Q: What does PBE0-D3(BJ)/SMD//B3LYP-D4 give for the aqueous cleavage of the Si-O bond of Si(OH)2F-OH by two HF (3 further explicit waters, etchant at 1 mol/L, its parts already together, an alternative to the lowest path found, associative path) (remark: this method missed its lab check)?
A: The Δ‡G at 25 °C (greatest increase from the reactants or any preceding local minimum) is 47.2 kJ mol⁻¹.

Task: estimate the LC-ωPBE-D3(BJ)/SMD//B3LYP-D4 result for the aqueous cleavage of the Sc-O bond of ScCl2(H2O)-OSc(OH)2(H2O) (a cluster model of Sc2O3) by F⁻ (3 further explicit waters, etchant at 1 mol/L, an alternative to the lowest path found, a path on which the metal first binds the new group) (remark: this method missed its lab check; the metal has fewer neighbors than in many solids, so may react far more easily than its film; the metal may hold too few waters; ωB97M-V's barriers on metals are below measured ones; forms with a further bridge, which can be much lower, were left out).
Answer: Δ‡G at 25 °C (greatest increase from the reactants or any preceding local minimum) 52.9 kJ mol⁻¹

Q: What does ωB97M-V/SMD//B3LYP-D4 give for the Si–N bond-breaking reaction between OH⁻ and a cluster mimicking silicon nitride (SiF3-N(SiH3)2) under aqueous conditions (4 additional explicit waters, etchant concentration 1 mol/L, associative mechanism, alternative to the lowest-energy path located) (remark: this method missed its lab check; rough, as a constrained structure stands in for a saddle; ωB97M-V's Si-N barriers are far below those from measured etch rates)?
A: The Δ‡G at 25 °C (greatest increase from the reactants or any preceding local minimum) is 81.9 kJ mol⁻¹.

Task: estimate the ωB97M-V/SMD//B3LYP-D4 result for the aqueous GeH2(SiH3)-SiH3 + OH⁻ reaction (Ge–Si cleavage, SiGe cluster model) (no additional explicit waters, 1 M etchant, direct pathway without adduct formation) (remark: this method missed its lab check; with so few waters the barrier may be far off; ωB97M-V's barriers for Ge and SiGe are far above those from measured etch rates).
Answer: Δ‡G at 25 °C (greatest increase from the reactants or any preceding local minimum) 77.8 kJ mol⁻¹, log₁₀(k_TST/s⁻¹) per bond (25 °C, [etchant] = 1 M) -0.8 and per-bond log_10(k_TST/L mol⁻¹ s⁻¹) at 25 °C in the dilute limit -0.8

Task: estimate the ωB97M-V/C-PCM//B3LYP-D4 result for the aqueous SiF3-Ge(SiH3)3 + HF2⁻ reaction (Si–Ge cleavage, SiGe cluster model) (explicit solvation by 3 further H2O, 1 mol dm⁻³ etchant, by an associative mechanism) (remark: this method missed its lab check; the vibrations don't confirm a saddle; ωB97M-V's barriers for Ge and SiGe are far above those from measured etch rates).
Answer: Δ‡G at 25 °C (greatest increase from the reactants or any preceding local minimum) 27.6 kJ mol⁻¹ and log₁₀(k_TST/s⁻¹) per bond (25 °C, [etchant] = 1 M) 8.0

Q: What does r2SCAN-D4/SMD//B3LYP-D4 give for Si–N bond cleavage by F⁻ in the silicon nitride cluster model SiF3-N(SiH3)2 in aqueous solution (explicit solvation by 2 further H2O, 1 mol dm⁻³ etchant, by an associative mechanism) (remark: this method missed its lab check; ωB97M-V's Si-N barriers are far below those from measured etch rates)?
A: The Δ‡G at 25 °C (greatest increase from the reactants or any preceding local minimum) is 39.7 kJ mol⁻¹ and the log₁₀(k_TST/s⁻¹) per bond (25 °C, [etchant] = 1 M) is 5.8.

Q: What does ωB97M-V/C-PCM//B3LYP-D4 give for H3O⁺-assisted cleavage of the Si–Ge bond by HF in water for the Si(GeH3)3-GeH3 cluster model of SiGe (3 extra explicit H2O, [preassociated etchant] = 1 M, direct route, no adduct) (remark: this method missed its lab check; ωB97M-V's barriers for Ge and SiGe are far above those from measured etch rates)?
A: The Δ‡G at 25 °C (greatest increase from the reactants or any preceding local minimum) is 176.4 kJ mol⁻¹ and the log10 of the Eyring rate constant per bond (s⁻¹) at 25 °C and 1 M preassociated etchant is -18.1.

Q: What does LC-ωPBE-D3(BJ)/SMD//B3LYP-D4 give for the aqueous cleavage of the Si-O bond of Si(CH3)F2-OSiH3 (a cluster model of a low-k organosilicate) by HF2⁻ (3 further explicit waters, etchant at 1 mol/L, associative path) (remark: this method missed its lab check; the vibrations don't confirm a saddle)?
A: The Δ‡G at 25 °C (greatest increase from the reactants or any preceding local minimum) is 60.3 kJ mol⁻¹ and the log₁₀(k_TST/s⁻¹) per bond (25 °C, [etchant] = 1 M) is 2.2.

Q: What does r2SCAN-D4/SMD//B3LYP-D4 give for the aqueous cleavage of the Zr-O bond of Zr(OH)3-OZr(OH)3 (a cluster model of ZrO2) by H3PO4 (3 further explicit waters, etchant at 1 mol/L, an alternative to the lowest path found, a path on which the metal first binds the new group) (remark: this method missed its lab check; the metal has fewer neighbors than in many solids, so may react far more easily than its film; the metal may hold too few waters; ωB97M-V's barriers on metals are below measured ones; forms with a further bridge, which can be much lower, were left out)?
A: The Δ‡G at 25 °C (greatest increase from the reactants or any preceding local minimum) is 51.5 kJ mol⁻¹.

Task: estimate the LC-ωPBE-D3(BJ)/SMD//B3LYP-D4 result for the aqueous cleavage of the Si-O bond of Si(OH)3-OPO(OH)2 (a cluster model of phosphosilicate glass) by water (helped by H3PO4) (3 further explicit waters, etchant at 1 mol/L, associative path) (remark: this method missed its lab check).
Answer: Δ‡G at 25 °C (greatest increase from the reactants or any preceding local minimum) 51.9 kJ mol⁻¹ and log₁₀(k_TST/s⁻¹) per bond (25 °C, [etchant] = 1 M) 3.7

Q: What does r2SCAN-D4/SMD//B3LYP-D4 give for aqueous Si-N scission with F⁻ as the etching species (SiF3-NHSi(CH3)3 cluster for SiCN) (explicit solvation by 3 further H2O, 1 mol dm⁻³ etchant, by an associative mechanism) (remark: this method missed its lab check; ωB97M-V's Si-N barriers are far below those from measured etch rates)?
A: The Δ‡G at 25 °C (greatest increase from the reactants or any preceding local minimum) is 37.4 kJ mol⁻¹ and the log₁₀(k_TST/s⁻¹) per bond (25 °C, [etchant] = 1 M) is 6.2.

Task: estimate the LC-ωPBE-D3(BJ)/SMD//B3LYP-D4 result for Si–Ge bond cleavage in Si(GeH3)2(OH)-GeH3 (a cluster model of SiGe) by aqueous F⁻ in the presence of NH4⁺ (with 3 extra water molecules treated explicitly, 1 mol L⁻¹ preassembled etchant, via an associative pathway) (remark: this method missed its lab check; ωB97M-V's barriers for Ge and SiGe are far above those from measured etch rates).
Answer: Δ‡G at 25 °C (greatest increase from the reactants or any preceding local minimum) 67.2 kJ mol⁻¹ and log10 of the Eyring rate constant per bond (s⁻¹) at 25 °C and 1 M preassociated etchant 1.0

Task: estimate the ωB97M-V/SMD//B3LYP-D4 result for the oxidation of the Si-C bond in the SiC-or-SiCO model cluster Si(OH)2F-CH2SiH3 by H2O2 in the presence of F⁻ in water (3 extra waters included explicitly, relative to the preassociated etchant at 1 M, multistep oxidation path) (remark: this method missed its lab check; probably too high, as this functional overestimates saddles with a long O-O bond).
Answer: Δ‡G at 25 °C (greatest increase from the reactants or any preceding local minimum) 141.5 kJ mol⁻¹ and log10 of the Eyring rate constant per bond (s⁻¹) at 25 °C and 1 M preassociated etchant -12.0

Q: What does PBE0-D3(BJ)/SMD//B3LYP-D4 give for the reaction of HF in water that breaks the Si-O bond of Si(OH)3-OSi(CH3)3 (cluster model of a silylated oxide or low-k film) (explicit solvation by 3 further H2O, 1 mol dm⁻³ etchant, by an associative mechanism) (remark: this method missed its lab check)?
A: The Δ‡G at 25 °C (greatest increase from the reactants or any preceding local minimum) is 62.9 kJ mol⁻¹ and the log₁₀(k_TST/s⁻¹) per bond (25 °C, [etchant] = 1 M) is 1.8.

Q: What does ωB97M-V/C-PCM//B3LYP-D4 give for the aqueous cleavage of the Ti-N bond of TiF3-NHTi(OH)3 (a cluster model of the oxidised surface of a nitride of Ti) by HCl (3 further explicit waters, etchant at 1 mol/L, its parts already together, a path on which the metal first binds the new group) (remark: this method missed its lab check; the metal has fewer neighbors than in many solids, so may react far more easily than its film; the metal may hold too few waters; ωB97M-V's barriers on metals are below measured ones; forms with a further bridge, which can be much lower, were left out)?
A: The Δ‡G at 25 °C (greatest increase from the reactants or any preceding local minimum) is 35.6 kJ mol⁻¹ and the log10 of the Eyring rate constant per bond (s⁻¹) at 25 °C and 1 M preassociated etchant is 6.6.

Task: estimate the ωB97M-V/SMD//B3LYP-D4 result for the aqueous oxidation of the Ge-Ge bond of GeH2(OH)-GeH3 (a cluster model of germanium) by H2SO5 (3 further explicit waters, etchant at 1 mol/L, its parts already together, multistep oxidation) (remark: this method missed its lab check; B3LYP-D4 and ωB97M-V disagree, so the saddle may be misplaced; probably too high, as this functional overestimates saddles with a long O-O bond; ωB97M-V's barriers for Ge and SiGe are far above those from measured etch rates).
Answer: Δ‡G at 25 °C (greatest increase from the reactants or any preceding local minimum) 116.3 kJ mol⁻¹ and log10 of the Eyring rate constant per bond (s⁻¹) at 25 °C and 1 M preassociated etchant -7.6

Task: estimate the r2SCAN-D4/SMD//B3LYP-D4 result for the aqueous cleavage of the Ge-Ge bond of Ge(OH)3-GeH3 (a cluster model of germanium) by HF with H3O⁺ (3 further explicit waters, etchant at 1 mol/L, its parts already together, associative path) (remark: this method missed its lab check; ωB97M-V's barriers for Ge and SiGe are far above those from measured etch rates).
Answer: Δ‡G at 25 °C (greatest increase from the reactants or any preceding local minimum) 170.8 kJ mol⁻¹ and log10 of the Eyring rate constant per bond (s⁻¹) at 25 °C and 1 M preassociated etchant -17.1

Q: What does ωB97M-V/SMD//B3LYP-D4 give for the aqueous cleavage of the Si-Si bond of Si(SiH3)3-SiH3 (a cluster model of silicon) by OH⁻ (3 further explicit waters, etchant at 1 mol/L, associative path) (remark: this method missed its lab check)?
A: The Δ‡G at 25 °C (greatest increase from the reactants or any preceding local minimum) is 57.7 kJ mol⁻¹, the log₁₀(k_TST/s⁻¹) per bond (25 °C, [etchant] = 1 M) is 2.7 and the per-bond log_10(k_TST/L mol⁻¹ s⁻¹) at 25 °C in the dilute limit is 2.7.

Q: What does ωB97M-V/C-PCM//B3LYP-D4 give for the cleavage of the Si–O bond in the Al silicate model cluster SiF3-OAl(OH)2(H2O) by aqueous H3PO4 (explicit solvation by 3 further H2O, 1 mol dm⁻³ etchant, by an associative mechanism) (remark: this method missed its lab check; the metal has fewer neighbors than in many solids, so may react far more easily than its film; the metal may hold too few waters; forms with a further bridge, which can be much lower, were left out)?
A: The Δ‡G at 25 °C (greatest increase from the reactants or any preceding local minimum) is 47.3 kJ mol⁻¹ and the log₁₀(k_TST/s⁻¹) per bond (25 °C, [etchant] = 1 M) is 4.5.

Q: What does DLPNO-CCSD(T)/CBS//B3LYP-D4 plus ωB97M-V/SMD solvation give for hydrolysis of the Ge–O bond of Ge(OH)3-OSiH3 (a cluster model of SiGe oxide) in aqueous solution (1 further explicit water, in pure water, an alternative to the lowest path found, associative path) (remark: this method missed its lab check)?
A: The Δ‡G at 25 °C (greatest increase from the reactants or any preceding local minimum) is 98.1 kJ mol⁻¹.

Q: What does PBE0-D3(BJ)/SMD//B3LYP-D4 give for the aqueous cleavage of the Si-O bond of Si(OH)3-OGe(OH)3 (a cluster model of SiGe's oxide) by OH⁻ with N(CH3)4⁺ (3 further explicit waters, etchant at 1 mol/L, its parts already together, associative path) (remark: this method missed its lab check)?
A: The Δ‡G at 25 °C (greatest increase from the reactants or any preceding local minimum) is 48.9 kJ mol⁻¹ and the log10 of the Eyring rate constant per bond (s⁻¹) at 25 °C and 1 M preassociated etchant is 4.2.

Task: estimate the LC-ωPBE-D3(BJ)/SMD//B3LYP-D4 result for the aqueous oxidation of the Si-Si bond of Si(SiH3)3-SiH3 (a cluster model of silicon) by H2O2 with F⁻ (3 further explicit waters, etchant at 1 mol/L, its parts already together, an alternative to the lowest path found, multistep oxidation) (remark: this method missed its lab check).
Answer: Δ‡G at 25 °C (greatest increase from the reactants or any preceding local minimum) 123.7 kJ mol⁻¹

Task: estimate the ωB97M-V/C-PCM//B3LYP-D4 result for the aqueous GeH2(SiH3)-SiH3 + HF2⁻ reaction (Ge–Si cleavage, SiGe cluster model) (no additional explicit waters, 1 M etchant, direct pathway without adduct formation) (remark: this method missed its lab check; with so few waters the barrier may be far off; ωB97M-V's barriers for Ge and SiGe are far above those from measured etch rates).
Answer: Δ‡G at 25 °C (greatest increase from the reactants or any preceding local minimum) 142.7 kJ mol⁻¹ and log₁₀(k_TST/s⁻¹) per bond (25 °C, [etchant] = 1 M) -12.2

Q: What does DLPNO-CCSD(T)/CBS//B3LYP-D4 plus ωB97M-V/SMD solvation give for the aqueous cleavage of the Si-Ge bond of SiH2(GeH3)-GeH3 (a cluster model of SiGe) by OH⁻ (no further explicit waters, etchant at 1 mol/L, associative path) (remark: this method missed its lab check; with so few waters the barrier may be far off; ωB97M-V's barriers for Ge and SiGe are far above those from measured etch rates)?
A: The Δ‡G at 25 °C (greatest increase from the reactants or any preceding local minimum) is 33.4 kJ mol⁻¹ and the log₁₀(k_TST/s⁻¹) per bond (25 °C, [etchant] = 1 M) is 7.0.

Task: estimate the LC-ωPBE-D3(BJ)/SMD//B3LYP-D4 result for the Ge(OH)2F-GeH3 + F⁻ reaction in water (Ge-Ge cleavage, Ge cluster model) (3 additional explicit waters, etchant concentration 1 mol/L, associative mechanism, alternative to the lowest-energy path located) (remark: this method missed its lab check; ωB97M-V's barriers for Ge and SiGe are far above those from measured etch rates).
Answer: Δ‡G at 25 °C (greatest increase from the reactants or any preceding local minimum) 162.9 kJ mol⁻¹